At the r²SCAN+rVV10 level, ScKSeS [#160] shows a density of 3.36 g/cm³, an energy above competing phases of 6 meV/atom and a cohesive energy of 4.70 eV/atom.
According to r²SCAN+rVV10, In₄CsAs₃S₂ [#115] has a density of 5.08 g/cm³, an energy above competing phases of 40 meV/atom and a cohesive energy of 3.33 eV/atom.
According to r2SCAN meta-GGA, HfN (hafnium nitride) [#194] (ISPIN = 1) has a density of 13.75 g/cm³, a cohesive energy of 7.49 eV/atom and a states at Fermi level of 0.099 per eV per atom. Measurements on HfN (cubic, Fm-3m) find a cohesive energy of 7.57 eV per atom (atomization energy from thermochemical data at 298 K). Measurements on HfN (fcc, Fm-3m) find a density of 13.94 g/cm³.
At the r2SCAN meta-GGA level, CaBe₅N₄ (calcium beryllium nitride) [#82] shows a density of 3.05 g/cm³, an energy above competing phases of 111 meV/atom and a cohesive energy of 5.16 eV/atom.